1. Ti4NiAu3 in P4/mmm: r²SCAN density of states N(E) averaged over approximately E_F ± 0.2 eV 1.246 states/eV per atom
2. Sn3Bi2Se6 in P-31m: GGA-PBEsol density of states N(E) averaged over approximately E_F ± 0.4 eV 0.154 states/eV per atom
3. Ga2SiSe in Cm: r²SCAN theoretical density 4.407 g/cm3, mean distance to the closest neighbouring atom 2.424 Å
4. U2Cu4Sb5 in I4/mmm: PBEsol+D3(BJ) atomic volume 19.3 Å³ per atom
5. Cu12In3Sn in P4/mmm: SevenNet-l3i5 (machine-learned potential) elastic tensor component C44 28.45 GPa, ν_VRH 0.396, polycrystalline longitudinal sound velocity 4.056 km/s, polycrystalline shear wave velocity 1.682 km/s, elastic Debye temperature θ_D 232.9 K
6. Hf6NiBi2 in P-62m: HSE density of states N(E) averaged over approximately E_F ± 0.2 eV 0.443 states/eV per atom
7. V6AgSe8 in R-3: HSE atomic volume 19.0 Å³ per atom
8. USn in I41/amd: optB86b-vdW atomic volume 24.3 Å³ per atom
9. Ca2LaIn9 in I4/mmm, I4/mmm site ordering, fraction of unlike pairs = 67%: r²SCAN theoretical density 6.619 g/cm3, mean distance to the closest neighbouring atom 3.305 Å, a 6.687 Å, c lattice constant 28.10 Å
10. K2MnCl4Br2 in I4/mmm: HSE calculated band gap 1.30 eV
11. Cs2NaNF6 in Fm-3m, at 3 gigapascals: r2SCAN+D4+SOC (remark: doubtful) hole effective mass (harmonic mean over directions) 6.928 m₀
12. In2Al5As6Sb in R3m: PET-MAD-S 1.6 (machine-learned potential) elastic tensor component C44 29.46 GPa, ν_VRH 0.275, H_V (empirical estimate) 4.924 GPa, polycrystalline longitudinal sound velocity 4.887 km/s, polycrystalline shear wave velocity 2.721 km/s, elastic Debye temperature θ_D 307.7 K
13. Ga2TaSbO8 in Cmmm, at 12 gigapascals: r²SCAN atomic volume 10.3 Å³ per atom
14. Cs4SnPb3Br12 in I4/m: HSE03 calculated minimum vertical band gap 1.955 eV
15. SrNiO3 in P63mc: rSCAN hole effective mass (harmonic mean over directions) 3.901 m₀
16. BaTi2O5 in C2/m, +2.25% [100]/[010] shear strain: r²SCAN mean distance to the closest neighbouring atom 1.956 Å, d_min(O–first shell) 1.730 Å, first-shell O bond distance (max.) 2.165 Å